PBEsol predicts that InAl3N4 (Amm2) (-1.5% biaxial strain in the (001) plane) (remark: without LO-TO splitting) has a highest phonon wavenumber at q = 0 (without LO–TO splitting) of 752 cm^-1.
PBEsol predicts that Au2GeSe3 (Imm2) (remark: without LO-TO splitting) has a highest phonon wavenumber at q = 0 (without LO–TO splitting) of 244 cm^-1.
HSE06 gives half-Heusler GdPdSb (remark: without LO-TO splitting) a highest phonon wavenumber at q = 0 (without LO–TO splitting) of 145 cm^-1.
EAM (force field) gives Al$_{2}$CoFe (Fm$\bar{3}$m, no. 225) (at 15 GPa) (remark: without LO-TO splitting) a highest phonon wavenumber at q = 0 (without LO–TO splitting) of 339 cm^-1.
r²SCAN gives BaIn2 (Imma) (remark: without LO-TO splitting) a highest phonon wavenumber at q = 0 (without LO–TO splitting) of 137 cm^-1.
PBEsol predicts that Au2HPS4 (P1) (remark: without LO-TO splitting) has a highest phonon wavenumber at q = 0 (without LO–TO splitting) of 2451 cm^-1.
Stillinger-Weber (force field) gives Cd$_{4}$HgSeTe$_{4}$ (I$\bar{4}$, no. 82) (+2.4% uniaxial strain parallel to [110]) (remark: without LO-TO splitting) a highest phonon wavenumber at q = 0 (without LO–TO splitting) of 228 cm^-1.
PET-OMAD-S (machine-learned potential) gives InPd$_{3}$ (Pm$\bar{3}$m, no. 221) (remark: without LO-TO splitting) a highest phonon wavenumber at q = 0 (without LO–TO splitting) of 201 cm^-1.
PBEsol predicts that Ga$_{2}$Na$_{2}$OSe$_{3}$ (C2, no. 5) (-0.5% uniaxial strain parallel to [010]) (remark: without LO-TO splitting) has a highest phonon wavenumber at q = 0 (without LO–TO splitting) of 602 cm^-1.
SevenNet-l3i5 (machine-learned potential) predicts that VPd2Ni (P4/mmm) (on the lattice of VPd2Au) (remark: without LO-TO splitting) has a highest phonon wavenumber at q = 0 (without LO–TO splitting) of 208 cm^-1.
PBEsol gives Cu$_{3}$NbTaTi$_{3}$ (P4mm, no. 99) (remark: without LO-TO splitting) a highest phonon wavenumber at q = 0 (without LO–TO splitting) of 290 cm^-1.
EAM (force field) predicts that CoFe$_{2}$ (Fd$\bar{3}$m, no. 227) (remark: without LO-TO splitting) has a highest phonon wavenumber at q = 0 (without LO–TO splitting) of 502 cm^-1.
PBEsol predicts that Pb$_{2}$SSnTe$_{2}$ (P3m1, no. 156) (at 1.5 GPa) (remark: without LO-TO splitting) has a highest phonon wavenumber at q = 0 (without LO–TO splitting) of 183 cm^-1.
HISS gives F$_{3}$KLi$_{2}$ (Immm, no. 71) (under biaxial strain of -0.8% in the (010) plane) (remark: without LO-TO splitting) a highest phonon wavenumber at q = 0 (without LO–TO splitting) of 498 cm^-1.
PBEsol gives CNNaO (R$\bar{3}$, no. 148) (remark: without LO-TO splitting) a highest phonon wavenumber at q = 0 (without LO–TO splitting) of 2145 cm^-1.
CAM-B3LYP gives CdSe (I4/m, no. 87) (remark: without LO-TO splitting) a highest phonon wavenumber at q = 0 (without LO–TO splitting) of 223 cm^-1.